First-principles data

Compound; Symmetry; Method; ΔEf [eV/atom]
bismuth vanadate; P-43m, #215; r2SCAN; -2.0
NiGe4; P-1, #2; r2SCAN; 0.0
ullmannite-type IrSbSe; -; r²SCAN+rVV10; -0.6
Ba2CuInS4; P21; r2SCAN; -1.5
KNaAg2N2O6F2; Imm2, #44; r2SCAN; -1.0
InRuO3; R3c; r2SCAN; -1.3
TaHfPd2Se6; P-1, #2; r²SCAN+rVV10; -0.9
Al3PdY2LaSi2; Amm2, #38; r2SCAN; -0.8